Calculations on the (101) surface of CaPtCuSi2 (I-4m2) (ending in half a plane of Ca over Pt) with r2SCAN yield a work function of 2.99 eV. With r²SCAN+rVV10, we obtain for the (001) surface of Ca2As (I4/mmm) (ending in Ca over As) a work function of 2.03 eV. Calculations on a (001) slab of Cu2 O15 V6 (P1̄) (top layer Cu, then Cu and 2 O) with r2SCAN yield a work function of 5.34 eV. Calculations on a (101̄1) slab of Ba1 La1 Pd4 Sn2 (P6̄m2) (top layer Pd, then Pd) with r2SCAN yield a work function of 3.92 eV.